DFT results

According to r²SCAN, Ni4Ir3 [I4/mmm] has a ρλ figure of merit along the worst transport axis of 22.2 ×10⁻¹⁶ Ω m².